Calculations on an F atom (in FN; bonded to N) of reacted NF3 (split into FN (on O) and 2 × F (on Hf)) on HfO2(-111) (monoclinic, hydroxylated, 2.3 terminal OH nm⁻² + 2.3 bridging OH nm⁻²) (adsorbate coverage of 0.76 per nm²) with PBEsol ΔSCF on r2SCAN+rVV10 geometries (remark: its lab check passed, but had no case like this; other products may be lower; less sure, as electrons probably drifted into a level that the hole pulls down) yield a F 1s binding energy (referenced to the vacuum level of the adsorbate-free surface, calibrated to one measured line) of 690.65 eV.